We ran PET-OMAD-S (machine-learned potential) on Zn substituting for Al (12-fold site) in ZrCu4Al8 (space group C2/m, #12) (1 out of 16) and found that its ΔE_sub is -0.25 eV. When Pb substituting for Al (next to 12 Ag) in Ag7Al3 (space group P-1, #2) (1 out of 9) is calculated with vdW-DF2 (remark: doubtful: it includes the strain energy of another functional's geometry), the ΔE_sub is 0.69 eV. We ran r2SCAN meta-GGA on Sr substituting for Cd in zinc-blende CdTe (space group F-43m) (1 in 16) and found that its ΔE_sub is -1.91 eV. We ran r2SCAN meta-GGA on Re substituting for Co in Mn2CoAl (space group F-43m, #216) (1 out of 8) (remark: doubtful) and found that its ΔE_sub is 0.42 eV. We ran HSE06 hybrid DFT on Na substituting for Ta in Ba2LaTaO6 (space group R-3, #148) (1 out of 4) (remark: doubtful: it includes the strain energy of another functional's geometry) and found that its ΔE_sub is 15.30 eV. We ran PET-MAD-S 1.6 (machine-learned potential) on Te substituting for P in Ba5SbP2 (space group Fmmm, #69) (1 out of 8) and found that its ΔE_sub is -0.57 eV. When As substituting for Ti in titania-II (1 out of 8) is calculated with DFT (PBEsol), the ΔE_sub is 6.38 eV. We ran r²SCAN+D3(BJ) on Nb substituting for W (next to 6 S) in WSSe (space group P-6m2, #187) (1 out of 8) and found that its ΔE_sub is -1.20 eV. When Zn substituting for Cu (10-fold site) in Ir2Cu3Al5 (space group C2/m, #12) (1 out of 12) is calculated with DFT (PBEsol), the ΔE_sub is 0.19 eV. We ran HSE06 hybrid DFT on In substituting for Mg in MgTi3C (space group Pm-3m, #221) (1 out of 8) and found that its ΔE_sub is -1.39 eV. We ran HSE06 hybrid DFT on Ge substituting for Al in purple gold (AuAl2) (1 out of 16) (remark: doubtful: it includes the strain energy of another functional's geometry) and found that its ΔE_sub is 0.93 eV. We ran r2SCAN meta-GGA on Sb substituting for As in AsP3 (space group R3) (1 in 18) and found that its ΔE_sub is 0.20 eV.